DFT results

## beta-silicon nitride, Pt_{Si}, charge -4, Pt relaxed off the site
hybrid DFT (HSE06) results
distance from Pt to N (the 3rd nearest N among the neighbors of Pt and of its starting site): 2.28 Å
stretching force constant between Pt and N (the 3rd nearest N among the neighbors of Pt and of its starting site): 4.0 eV/Å²
distance from Pt to Si (the 2nd nearest Si among the neighbors of Pt and of its starting site): 2.41 Å
stretching force constant between Pt and Si (the 2nd nearest Si among the neighbors of Pt and of its starting site): 4.4 eV/Å²
distance from Pt to N (the 4th nearest N among the neighbors of Pt and of its starting site): 2.49 Å
stretching force constant between Pt and N (the 4th nearest N among the neighbors of Pt and of its starting site): 0.4 eV/Å²

## wurtzite aluminum nitride, Pt_{Al}, charge -3, Pt relaxed off the site
DFT (PBEsol) results
distance from Pt to N (the nearest N among the neighbors of Pt and of its starting site): 2.10 Å
stretching force constant between Pt and N (the nearest N among the neighbors of Pt and of its starting site): 10.3 eV/Å²
distance from Pt to N (the 2nd nearest N among the neighbors of Pt and of its starting site): 2.14 Å
stretching force constant between Pt and N (the 2nd nearest N among the neighbors of Pt and of its starting site): 7.8 eV/Å²
distance from Pt to N (the 3rd to 4th nearest N among the neighbors of Pt and of its starting site): 2.45 Å
stretching force constant between Pt and N (the 3rd to 4th nearest N among the neighbors of Pt and of its starting site): 1.6 eV/Å²

## wurtzite gallium nitride, Pt_{Ga}, neutral, 3 unpaired electrons
DFT (r2SCAN) results
distance from Pt to N (the 4 nearest N): 2.11 Å
stretching force constant between Pt and N (the 4 nearest N): 6.3 eV/Å²